First-principles data

r²SCAN run on Hf4NiRh in I422 finished: elastic constant (C11) = 182 GPa, elastic constant (C12) = 178 GPa, elastic constant (C13) = 94.7 GPa, elastic constant (C33) = 168 GPa, elastic constant (C44) = 0.6 GPa, elastic constant (C66) = 2.6 GPa
r²SCAN run on Bi₂Sr₂O₂Se₃ in C2/m finished: elastic constant (C46) = -1.2 GPa
r2SCAN+rVV10 run on VYSeS₃ in P1̄ finished: elastic constant (C44) = 8.7 GPa, elastic constant (C55) = 4.7 GPa, elastic constant (C66) = 12.8 GPa, elastic constant (C14) = 1.7 GPa, elastic constant (C15) = -2.5 GPa, elastic constant (C16) = -8.5 GPa
r2SCAN+rVV10 run on InRb₆P₃S₁₄ in C2/c finished: elastic constant (C44) = 7.6 GPa, elastic constant (C55) = 13.6 GPa, elastic constant (C66) = 10.3 GPa, elastic constant (C15) = 3.9 GPa, elastic constant (C25) = -1.0 GPa, elastic constant (C35) = 4.7 GPa
r2SCAN+U run on Ni₂ZnAsO₆ in P1 finished: elastic constant (C45) = 1.5 GPa, elastic constant (C46) = -3.7 GPa, elastic constant (C56) = 18.8 GPa
r²SCAN run on Mg5Au in Cmcm finished: elastic constant (C11) = 48.8 GPa, elastic constant (C12) = 27.7 GPa, elastic constant (C13) = 41.9 GPa, elastic constant (C22) = 88.0 GPa, elastic constant (C23) = 41.5 GPa, elastic constant (C33) = 72.8 GPa
r2SCAN+U run on Fe₄Be₃Si₃O₁₂Se in P2 finished: elastic constant (C11) = 176 GPa, elastic constant (C12) = 102 GPa, elastic constant (C13) = 102 GPa, elastic constant (C22) = 179 GPa, elastic constant (C23) = 103 GPa, elastic constant (C33) = 178 GPa
r²SCAN run on Zn₁₁NiHf in C2/m finished: elastic constant (C44) = 89.2 GPa, elastic constant (C55) = 69.0 GPa, elastic constant (C66) = 59.9 GPa, elastic constant (C15) = -2.6 GPa, elastic constant (C25) = 0.0 GPa, elastic constant (C35) = 3.2 GPa
r2SCAN+rVV10 run on AgCuZnGeTe4 in I-4 finished: elastic constant (C16) = -0.5 GPa
r²SCAN run on Zr₈O₃N in C2/m finished: elastic constant (C46) = -31.3 GPa
r²SCAN run on IrRh₅ in C2/m finished: elastic constant (C46) = 0.5 GPa
r²SCAN run on CoCa₂Si₂ in C2/m finished: elastic constant (C46) = 4.2 GPa